Calculated properties

Crystal	Symmetry	Case	Method	Result
xenon	P6_3/mmc, hexagonal	at 4 GPa	HSE06+D3	volume 43.0 Å³ per atom
UCo2Si2	Fmmm, orthorhombic	-	LDA	total magnetic moment per atom 0.00 μB per atom